With ωB97X-D3(BJ), we obtain for an intermediate of the gas-phase ligand exchange AlF3 + AlI3 → AlF2I + AlFI2 (singlet, with both the old and the new bonds) an entropy relative to the separated reactants at 298 K and 1 bar of -159.2 J/(mol K) and a sum of Hirshfeld atomic charges Σq over the fragment from reactant 1 of -0.15 e.